FeCrO<sub>4</sub>F (C2/c, no. 15) was studied in r2SCAN+U, where its VB1–VB2 splitting in the spin channel of the VBM equals 0.00 eV.
Within r2SCAN+U, Mg<sub>3</sub>Cr<sub>2</sub>Si<sub>3</sub>O<sub>12</sub> garnet is found to have a VB1–VB2 splitting in the spin channel of the VBM of 0.00 eV.
Within r2SCAN+U, ErNiNpO<sub>6</sub> (P-31c, no. 163) is found to have a VB1–VB2 splitting in the spin channel of the VBM of 0.07 eV.
Within r2SCAN meta-GGA, Sr<sub>2</sub>YNpO<sub>6</sub> (P2<sub>1</sub>/c, no. 14) is found to have a VB1–VB2 splitting in the spin channel of the VBM of 0.00 eV.
Within r2SCAN+U, NaNdFeWO<sub>6</sub> (P2<sub>1</sub>, no. 4) is found to have a VB1–VB2 splitting in the spin channel of the VBM of 0.00 eV.
RbNaIrCl<sub>6</sub> (P312, no. 149) was studied in r2SCAN+rVV10, where its VB1–VB2 splitting in the spin channel of the VBM equals 0.00 eV.
Within r2SCAN meta-GGA, NaAg<sub>5</sub>F<sub>8</sub> (C2, no. 5) is found to have a VB1–VB2 splitting in the spin channel of the VBM of 0.12 eV.
TiTa2O6 (P42/mnm) was studied in r2SCAN+U, where its VB1–VB2 splitting in the spin channel of the VBM equals 0.00 eV.